Computed values

When AlMe3 adsorbed on bare Si(111), with adatoms and rest atoms (2×2) (coverage 0.65 per nm², reacted: split into AlC2H6 (on Si) and CH3 (on Si), 1 Al-C bond opened) is calculated with ωB97M-V//r2SCAN+rVV10 (remark: the same calculation in r2SCAN+rVV10 missed its lab check; counts from the monomer, though the vapour can be largely dimers; other products may be lower), the reactive chemisorption energy, gas-phase reference (negative = exothermic) is -2.41 eV.
When trimethylsiloxy-functionalized α-cristobalite SiO2(101) (2.4 OSiMe3 and 2.4 OH per nm²) with adsorbed CF3 (coverage 0.61 per nm², reacted: split into C2H3F2 (with CH3 from the surface, unbound) and F (on Si), 1 C-F bond opened) is calculated with ωB97M-V//r2SCAN+rVV10 (remark: not checked against measurements; one of several forms of this termination; other products may be lower), the reactive chemisorption energy, gas-phase reference (negative = exothermic) is -2.29 eV.
When HCl adsorbed on fluorinated monoclinic HfO2(001), with 7.6 bridging F per nm² (coverage 0.95 per nm², reacted: split into Cl (on Hf) and H (on O), 1 Cl-H bond opened) is calculated with ωB97M-V//r2SCAN+rVV10 (remark: not checked against measurements; one of several forms of this termination; the surface is metastable, as it has a lower form), the reactive chemisorption energy, gas-phase reference (negative = exothermic) is -1.47 eV.